Computed values

Task: estimate the r2SCAN+rVV10 result for SiMe2(NMe2)2 adsorbed on hydroxylated bixbyite In2O3(111), with 3.4 bridging OH per nm² (coverage 0.56 per nm², intact).
Answer: distortion energy of the surface on adsorption 0.14 eV, E_def(adsorbate) 0.28 eV, ΔE_int of the deformed adsorbate and slab -1.55 eV and ΔEc,nl on adsorption (nonlocal dispersion term) -0.52 eV

Task: estimate the rev-vdW-DF2 result for HCl dissociation (HCl* → Cl* + H*) on Al₃Ti(110), Al terminated, at a Cl precoverage of 11.4 per nm² (1.4 nm² cell) (remark: the layer has a lower arrangement that the search missed; the surface itself rearranges; counts from the reactant's rearranged layer; the top may be too high, as its layer is in a higher form than the reactant's; may include a further rebuilding of the surface).
Answer: breaking Cl-H bond distance at the TS 1.49 angstrom, magnitude of the imaginary frequency at the transition state in the rigid-slab approximation 297 cm-1, net Bader charge of the adsorbate at the transition state -0.41 e and ZPE correction to Ea,fwd -0.08 eV

Task: estimate the r²SCAN result for a Sn–C defect pair (Sn_In–C_P) in indium monophosphide (charge 0, C3v symmetry, atom: the defect's C, with 1 Sn and 3 In as neighbours).
Answer: on-site force constant along the stiffest axis (all other atoms fixed) 12.0 eV/Å², on-site IFC (intermediate axis, other atoms fixed) 10.6 eV/Å² and smallest eigenvalue of the on-site force-constant matrix with all other atoms held fixed 10.6 eV/Å²

Task: estimate the r²SCAN result for a Ga atom (bonded to 4 O; 2.37 Å from the defect) at interstitial H (charge +1; as a hydroxyl; nearest metals Ga at 2.4 Å, Zn at 2.6 Å, Ga at 3.2 Å, Zn at 3.4 Å and Zn at 3.6 Å) in amorphous ternary oxide containing gallium and zinc in a mole ratio of 1 to 1 (remark: not checked against measurements; a learned potential made the glass; includes a lasting rearrangement of the glass; without the cell's charged background, about 0.2 eV higher per unit of positive charge; with the core hole its sign may differ).
Answer: initial-state Ga 1s core-level binding energy shift relative to the Ga average in the defect-free film -0.08 eV and initial-state Ga 1s core-level shift (CLS) from the same atom's binding energy in the pristine structure 0.11 eV

Q: What does RPBE//rev-vdW-DF2 give for the reaction H2* → 2 H* on Si-terminated Mo3Si(110) precovered with 8.9 Cl per nm² (1.35 nm² cell) (remark: the saddle has no imaginary mode on a rigid slab; the saddle is mainly another motion than the bond's breaking)?
A: The activation energy from the adsorbed reactant is 0.74 eV, the reverse reaction barrier with respect to separately adsorbed products is 0.97 eV and the transition-state energy relative to the gas-phase reactant is 0.75 eV.

Task: estimate the detailed balance with unit sticking on rev-vdW-DF2 result for CH₃NC(CH₃)NCH₂ on Al/Ru-terminated RuAl(110) (remark: this method missed its lab check on binding energies).
Answer: log10(kd/s⁻¹) for desorption at 200 °C -14.0, log10(kd/s⁻¹) for desorption at 300 °C -8.2 and log10(kd/s⁻¹) for desorption at 400 °C -4.2

Q: What does B3LYP-D4/C-PCM give for the third transition state in the aqueous cleavage of the Si-N bond of Si(NHSiH3)2(NH2)-NHSiH3 (a cluster model of silicon nitride) by HO2⁻ (keeping its O-O bond) (3 further explicit waters, etchant at 1 mol/L, associative path; at this point: Si-N breaks)?
A: The r(Si–N_leaving) is 2.376 angstrom and the abs(ν_imag) is 86 cm-1.

Q: What does PBE0-D3(BJ)//ωB97X-D3(BJ) give for the gas-phase dissociation CrCp(NH2) → Cr(NH2) + Cp (remark: not checked against measurements)?
A: The bond dissociation energy at 0 K is 3.41 eV.

Q: What does r²SCAN give for one impact of a neutral 25 eV Ar atom on single-layer WS₂ (incident along the normal, on a line that passes 1.08 Å from S at the top and 1.12 Å from W 1.6 Å below the top, slab at 0 K, at the moment of the greatest force on the projectile) (remark: not checked against measurements; one trajectory, not a mean)?
A: The potential energy V (zero for the slab at rest with the projectile far away) is 10.82 eV.

Task: estimate the r2SCAN with semicore states result for an In atom (bonded to 5 O at 2.11 to 2.17 Å) in amorphous mixed oxide of indium, gallium and zinc in the atomic proportions 3:2:1 (defect-free, quenched sample 8) (remark: such values missed their lab check, which had only other elements; a learned potential made the glass).
Answer: ¹¹⁵In quadrupolar coupling constant C_Q 245 MHz

Q: What does LAK ΔSCF on r2SCAN geometries give for a C atom (bonded to 1 Si at 1.99 Å and 5 Ti at 2.01 to 2.10 Å; bonded to the added Si; 2.0 Å into the electrode from the electrode's outer plane) at Si on Ti's site (in the electrode's outer plane) in a stack of Ti₃AlC(001)/m-HfO₂(001)/Ti₃AlC(001) MIM structure (remark: atoms' shifts narrowly missed their lab check; one small model of the interface; atoms move off their sites; the stack's own moments are left out)?
A: The C 1s core-electron binding energy (CEBE) from the Fermi level, with one-line calibration to experiment is 282.35 eV and the C 1s core-level shift (CLS) referenced to the mean binding energy within the electrode in the absence of the defect is 0.34 eV.

Q: What does PBEsol give for interfacial diffusion of Si along the Ti-terminated Ir(111)–TiN(111) coincidence boundary (matched at 16:13 surface cells, rotated by 13.9°, TiN strained by 0.8% and 0.8%) (remark: the same calculation in r2SCAN missed its lab check; an idealized interface; metastable, as the host can rebuild around the defect)?
A: The energy of the segregated solute minus that at its most stable site in bulk Ir is -0.08 eV.

Q: What does r2SCAN molecular dynamics give for the recoil ejection of HfS from the surface of monoclinic HfO₂ (1̄11) surface, originally unterminated, in which S replaces O at 3.1 per square nanometre (kick along the outward normal to the group HfS as a whole with ligands that it shared with its neighbours, which has 4 Hf-O, 1 Hf-S and 1 S-Hf bonds to the surface and whose Hf lies 1.48 Å below the highest atom, 1.31 nm² cell at 0 K, one trajectory after a recoil of 17.27 eV) (remark: may be off, as the trajectory didn't conserve energy well)?
A: The potential energy change at 14.43 fs is 1.88 eV, the potential energy change at 29.12 fs is 3.97 eV, the potential energy change at 42.4 fs is 5.74 eV, the potential energy change at 60.1 fs is 7.99 eV, the potential energy change at 80.83 fs is 9.75 eV and the potential energy change at 107.83 fs is 11.11 eV.

Q: What does PBEsol ΔSCF on r2SCAN geometries give for a S–As defect pair (S_Ge–As_Ge) in germanium (at the measured lattice, charge +1, atom: Ge with 1 S at 2.37 Å and 3 Ge at 2.43 to 2.47 Å, 2.4 Å from the defect) (remark: such values missed their lab check; one k-point can split like atoms by about 0.3 eV; less sure, as charge may have moved towards the hole)?
A: The Ge 2p core-level shift relative to the perfect crystal is 0.62 eV.

Task: estimate the PBEsol on HSE06 geometries result for a substitutional Mn impurity at the Ti site in rutile titanium(IV) oxide in P4₂/mnm (charge +1, spin 2, about C1 symmetry, nucleus: Ti with 6 O at 1.81 to 2.19 Å, 3.82 Å from the atom with the most spin, mean of 2 alike) (remark: not checked against measurements; a lower, rearranged state exists; the sign means little, as η is near 1).
Answer: nuclear quadrupole coupling constant CQ of ⁴⁷Ti 17.2 MHz

Task: estimate the HSE06 result for a La–C defect pair (La_Hf–C_O) in hafnium zirconate in Pc (polar orthorhombic phase, Hf and Zr in alternate (001) planes, charge 0, spin 1/2, on the O site with 2 Hf and 2 Zr at a mean 2.19 Å, about C1 symmetry, nucleus: Zr with 7 O at 2.00 to 2.58 Å and 1 C at 2.15 Å, 2.15 Å from the atom with the most spin) (remark: this charge is never the stable one; the isotropic part lacks core polarization).
Answer: ⁹¹Zr anisotropic hyperfine coupling constant b (A∥ = a + 2b) -1.31 MHz

Task: estimate the r2SCAN+rVV10//rev-vdW-DF2 result for HCO on Br-precovered Mo(110) (6.2 Br/nm²) (1.12 nm² cell) (remark: the same calculation in rev-vdW-DF2 missed its lab check on clean surfaces).
Answer: formation energy taking CH₄(g), H₂O(g) and H₂(g) as reference states 0.57 eV and E_ads − E_ads(clean surface), positive if weaker 0.32 eV

Q: What does r²SCAN give for a Ga atom (bonded to 4 O; 3.13 Å from the defect) at interstitial H (charge +1; as a hydroxyl; nearest metals Zn at 2.5 Å, Zn at 2.5 Å, Zn at 2.6 Å, Ga at 3.1 Å and In at 3.6 Å) in amorphous In-Ga-Zn oxide (In:Ga:Zn = 1:3:6) (remark: not checked against measurements; a learned potential made the glass; includes a lasting rearrangement of the glass; without the cell's charged background, about 0.2 eV higher per unit of positive charge; with the core hole its sign may differ)?
A: The initial-state Ga 1s core-level binding energy shift relative to the Ga average in the defect-free film is -0.14 eV and the initial-state Ga 1s core-level shift (CLS) from the same atom's binding energy in the pristine structure is 0.04 eV.

Q: What does r²SCAN give for an O atom (bonded to 4 In; 3.33 Å from the defect) at interstitial H (charge +1; as a hydroxyl; nearest metals In at 2.7 Å, In at 2.7 Å, In at 2.9 Å, Zn at 3.1 Å and In at 3.1 Å) in amorphous In-Ga-Zn oxide (In:Ga:Zn = 10:1:1) (remark: such values missed their lab check; a learned potential made the glass)?
A: The nuclear quadrupole coupling constant C_Q of ¹⁷O is -1.61 MHz and the ηQ is 0.35.

Task: estimate the rev-vdW-DF2 result for Co(CH₃N(CH₃)CH₂CHN(CH₃)CH₃) adspecies on the (110) surface of Co/Si-terminated CoSi₂.
Answer: net atoms-in-molecules (AIM) charge of the adsorbate -0.47 e, adsorption-induced work function change at a coverage of one adsorbate per 1.21 nm² -1.48 eV and highest adsorbate normal-mode frequency (harmonic approximation) 3036 cm-1

Task: estimate the harmonic transition-state theory on r2SCAN+rVV10//rev-vdW-DF2 result for SiBr₂Cl(a) → SiBrCl(a) + Br(a) on the Si-terminated (110) face of Mo₅Si₃ (remark: the same calculation in rev-vdW-DF2 missed its lab check on barriers; the saddle has no imaginary mode on a rigid slab; the saddle is mainly another motion than the bond's breaking).
Answer: base-10 logarithm of the forward reaction rate constant in s⁻¹ at 200 °C 10.3, base-10 logarithm of the forward reaction rate constant in s⁻¹ at 300 °C 10.7, base-10 logarithm of the forward reaction rate constant in s⁻¹ at 400 °C 11.0 and log10 of the reverse rate coefficient in s⁻¹ per surface site at 300 °C, for unit coverages of the reacting species 1.1

Task: estimate the r²SCAN result for Al on Si's site next to a vacancy of Si in 4H-SiC in P63mc (on the hexagonal site of Si and the quasi-cubic site of Si, net spin 1 μB at charge 0 and 2 μB at charge -1, in a metastable form at charge 0) (remark: the same atoms are lower as another defect; may be a broken-symmetry spin state; the spin is unsure; the pair isn't bound at some charges; such values missed their lab check).
Answer: reorganization energy in charge state 0, from the optimized geometry of charge state -1 0.16 eV, SHR in charge state 0, from the geometry of charge state -1 2.4, effective vibrational quantum ħΩ at charge 0 along the generalized coordinate Q between charge states 0 and -1 43 meV, reorganization energy in charge state -1, from the optimized geometry of charge state 0 0.18 eV, SHR in charge state -1, from the geometry of charge state 0 2.7 and effective vibrational quantum ħΩ at charge -1 along the generalized coordinate Q between charge states 0 and -1 49 meV

Task: estimate the ωB97X-D3(BJ) result for gaseous Pt(CO)2(PMe3) (name: dicarbonyl(trimethylphosphine)platinum).
Answer: q_Hirshfeld(Pt) 0.00 e, Hirshfeld group charge per coordinated carbonyl -0.10 e and total Hirshfeld charge on trimethylphosphine (PMe3) 0.20 e

Q: What does r2SCAN with half a core hole give for an O atom (neighbours Ga at 1.78 Å (which has 4 O), Ga at 1.79 Å (4 O); 3.26 Å from the defect) at an O vacancy (charge 0; the missing O was bonded to 1 In and 2 Ga; nearest metals Ga at 1.4 Å, In at 2.0 Å, Ga at 2.7 Å, Ga at 2.9 Å and Ga at 3.3 Å) in amorphous In-Ga oxide (In:Ga = 1:5) (1 eV broadening, energy scale calibrated to ZnO's measured peak) (remark: such values missed their lab check; a learned potential made the glass)?
A: The onset energy of the oxygen K-edge NEXAFS spectrum at the 0.25 Mb level is 531.87 eV, the normalized first moment of the O K-edge XAS spectrum over 528–548 eV is 538.98 eV, the E_peak (O K-edge XAS, peak 1 of 2) is 535.8 eV and the O K-edge absorption peak energy (2nd of 2 peaks) is 544.3 eV.

Q: What does r2SCAN+rVV10 give for the reaction AlMe2* → AlMe* + Me* (further dissociation; following AlMe3 → AlMe2* + Me*; the grafted Al is bonded to two Si of the surface) on Si(100)-p(2×2) buckled-dimer surface, adsorbate-free (1.18 nm² cell)?
A: The Δμ⊥ per cell (TS minus unreacted surface, positive toward vacuum) is 0.46 e Å, the Hirshfeld atomic charge q of the Al reaction center at the transition state is 0.46 e, the Hirshfeld atomic charge q of the C reaction center at the transition state is -0.21 e and the change in the cell's outward dipole with the products adsorbed, from the surface before the step is 0.32 e Å.

Q: What does optB88-vdW//rev-vdW-DF2 give for the elementary step Ni(CO)₄* → Ni(CO)₃* + CO* on NiSi(111) (Ni/Si termination) precovered with 6.9 CO per nm² (1.16 nm² cell) (remark: the same calculation in rev-vdW-DF2 missed its lab check on clean surfaces' barriers; the surface itself rearranges; the layer rearranges into a higher form than its reference, and a lower one may exist; it binds differently on the clean surface; the clean surface's value is doubtful)?
A: The transition-state destabilisation relative to the clean surface, both energies referenced to the gas (positive = less stable) is 0.69 eV.

Task: estimate the r2SCAN+rVV10 result for Hf₀.₅Zr₀.₅O₂ with the monoclinic P21/c structure and dual cation substitution by Ba (3.12%) and Ta (6.25%) (stress-free, one quasi-random Zr15Hf14Ta2BaO64 cell).
Answer: mean Bader net atomic charge on tantalum 3.04 e, mean Bader net atomic charge on hafnium 2.72 e, mean Bader net atomic charge on zirconium 2.68 e, mean Bader net atomic charge on barium 1.54 e and mean Bader net atomic charge on oxygen -1.34 e

Q: What does HSE06 on r2SCAN geometries give for an O atom (bonded to 1 In, 2 Ga and 1 Zn; 3.34 Å from the defect) at interstitial H (charge -1; as H on metal; nearest metals Zn at 1.7 Å, In at 1.9 Å, Zn at 2.9 Å, Zn at 3.4 Å and Ga at 3.5 Å) in amorphous mixed oxide of indium, gallium and zinc in the atomic proportions 2:1:3 (remark: such values missed their lab check; a learned potential made the glass; usually not the lowest form at this charge; includes a lasting rearrangement of the glass)?
A: The nuclear quadrupole coupling constant C_Q of ¹⁷O is 2.58 MHz.

Task: estimate the TASK on r2SCAN geometries result for Zn₂SnO₄ (P₄₁₂₂) with Mo/(Mo+Zn) = 3.12% (7.7×10²⁰ cm⁻³) (periodic array of neutral dopants, site beside 6 O, at the undoped r2SCAN lattice, no spin-orbit coupling) (remark: not checked against measurements).
Answer: mean energy of the majority-spin Mo d level in the conduction band relative to the VBM 5.79 eV, minimum energy of the spin-majority Mo d level in the CB, measured from the valence band maximum 5.59 eV, top of the spin-majority Mo d-derived band in the CB, measured from the VBM 6.04 eV, electron filling of the spin-majority Mo d-derived level in the conduction band 0.0 % and localisation on the Mo atom of the majority-spin Mo d band in the conduction band 38 %

Q: What does rev-vdW-DF2 give for H elimination from adsorbed Ir(hfac)(CO)₂, Ir(hfac)(CO)₂* → Ir(CF₃C(O)CC(CF₃)O)(CO)₂* + H*, on Ir(111) at a CO precoverage of 5.6 nm⁻² (1.61 nm² cell, hfac: hexafluoroacetylacetonate) (remark: this method missed its lab check on clean surfaces' barriers; it binds differently on the clean surface)?
A: The transition-state destabilisation relative to the clean surface, both energies referenced to the gas (positive = less stable) is 1.03 eV.

Task: estimate the r2SCAN on r2SCAN+rVV10 geometries result for reacted Mo(CO)6 (split into C6MoO5 (on Al) and O (on Al)) on bare Al(111) (coverage 0.91 per nm²) (remark: other products may be lower).
Answer: electron work function (EWF) with adsorbate 5.04 eV

Q: What does LDA give for polar orthorhombic Hf₀.₅Zr₀.₅O₂ (space group Pca2₁) ((011) film at +1% biaxial strain, one quasi-random Hf16Zr16O64 cell, uniform polarization reversal with oxygen crossing the cation planes, through Pbcm) (remark: not checked against measurements)?
A: The barrier height for polarization switching is 150.7 meV per formula unit and the Psp (half the switching charge along c) is 67.6 μC/cm2.